crystal  symmetry  theory  min. optical phonon freq. at Γ (imag. as negative) [cm⁻¹]
Co₂Cu₅  Immm, #71  MEAM (force field)  69.27
Co2PdNi6  C2/m  SevenNet-l3i5 (machine-learned potential)  112.3